Calculated properties

Calculations on a defect pair of tin at the silicon position and sulfur at the oxygen position (Sn_Si–S_O) in low quartz (silica) (charge +3, spin 1/2, about C1 symmetry, nucleus: Sn with 3 O at 1.91 to 2.24 Å and 1 Si at 2.62 Å, part of the defect, 3.54 Å from the atom with the most spin) with r²SCAN on HSE06 geometries yield a net unpaired spin inside the atomic Voronoi polyhedron of 0.001 electrons.

Calculations on a defect pair of vanadium at the silicon position and chlorine at the carbon position in 4H-silicon carbide (4H polytype, charge +3, spin 1/2, on the quasi-cubic site of C and the quasi-cubic site of Si, about Cs symmetry, nucleus: Si with 4 C at 1.85 to 1.94 Å and 1 V at 2.62 Å, 2.62 Å from the atom with the most spin, mean of 2 alike) with r²SCAN on HSE06 geometries yield a net unpaired spin inside the atomic Voronoi polyhedron of 0.014 electrons.

Calculations on O on N's site next to Sc on Al's site in wurtzite AlN (P63mc) (charge 0, spin 1/2, about C1 symmetry, nucleus: N with 4 Al at 1.87 to 1.90 Å, 3.57 Å from the atom with the most spin) with r²SCAN on HSE06 geometries yield a net unpaired spin inside the atomic Voronoi polyhedron of 0.061 electrons.

With HSE06, we obtain for interstitial manganese (Mn_i) in zinc-blende Si0.5Ge0.5 (an ordered alloy, charge 0, spin 3/2, about C3v symmetry, nucleus: Si with 4 Ge at 2.40 Å, 9.91 Å from the atom with the most spin, mean of 3 alike) (remark: the ground state is unsure) a net unpaired spin inside the atomic Voronoi polyhedron of -0.002 electrons and a local s-channel spin population (PAW-sphere projection) of -0.001 electrons.

With HSE06, we obtain for a defect pair of titanium at the hafnium position and fluorine at the oxygen position (Ti_Hf–F_O) in ferroelectric orthorhombic hafnium oxide (charge 0, spin 1/2, on the O site with 3 Hf at a mean 2.10 Å, about C1 symmetry, nucleus: Hf with 7 O at 2.04 to 2.24 Å, 3.9 Å from the atom with the most spin) (remark: the electron may be partly the host's own) a net unpaired spin inside the atomic Voronoi polyhedron of 0.002 electrons and an integrated d spin density inside the atomic PAW sphere of 0.002 electrons.

Calculations on Pt on Si's site next to Sn on Si's site in diamond cubic Si (Fd-3m) (charge +1, spin 1/2, about Cs symmetry, nucleus: Si with 4 Si at 2.34 to 2.36 Å, 6.14 Å from the atom with the most spin, mean of 2 alike) with PBEsol on HSE06 geometries yield a net unpaired spin inside the atomic Voronoi polyhedron of 0.035 electrons.

Calculations on technetium at the titanium position (Tc_Ti) in antiferrodistortive strontium titanate (charge -1, spin 1, about C2h symmetry, nucleus: Tc with 6 O at 1.98 to 2.02 Å, part of the defect and with the most spin) with DD-PBE0 on HSE06 geometries (remark: some of the distortion may be the host's own) yield a net unpaired spin inside the atomic Voronoi polyhedron of 1.683 electrons.

Calculations on osmium at the silicon position (Os_Si) in beta-silicon nitride (charge +2, spin 1, about Cs symmetry, nucleus: Si with 4 N at 1.71 to 1.76 Å, 3.02 Å from the atom with the most spin, mean of 2 alike) with PBEsol on HSE06 geometries (remark: the ground state is unsure) yield a net unpaired spin inside the atomic Voronoi polyhedron of 0.013 electrons.

With r²SCAN on HSE06 geometries, we obtain for a defect pair of a gallium vacancy and nitrogen at the phosphorus position (V_Ga–N_P) in zinc-blende gallium phosphide (F-43m) (charge -1, spin 1, about C3v symmetry, nucleus: P with 3 Ga at 2.34 to 2.36 Å, with the most spin, mean of 3 alike) a net unpaired spin inside the atomic Voronoi polyhedron of 0.442 electrons.

Calculations on Al on Ga's site next to Zn on Ga's site in wurtzite GaN (P63mc) (charge 0, spin 1/2, about C1 symmetry, nucleus: Ga with 4 N at 1.95 Å, 5.04 Å from the atom with the most spin) with DD-PBE0 on HSE06 geometries yield a net unpaired spin inside the atomic Voronoi polyhedron of 0.003 electrons.

With DD-PBE0 on HSE06 geometries, we obtain for a defect pair of oxygen at the phosphorus position and oxygen at the phosphorus position (O_P–O_P) in cubic indium phosphide (F-43m) (charge +1, spin 1/2, about Cs symmetry, nucleus: P with 4 In at 2.56 to 2.57 Å, 6.65 Å from the atom with the most spin, mean of 2 alike) (remark: this charge is never the stable one) a net unpaired spin inside the atomic Voronoi polyhedron of 0.011 electrons.

Calculations on a defect pair of chlorine at the oxygen position and calcium at the aluminum position (Cl_O–Ca_Al) in α-alumina (charge +2, spin 1, about C1 symmetry, nucleus: Al with 6 O at 1.80 to 2.11 Å, 5.9 Å from the atom with the most spin) with r²SCAN on HSE06 geometries yield a net unpaired spin inside the atomic Voronoi polyhedron of -0.004 electrons.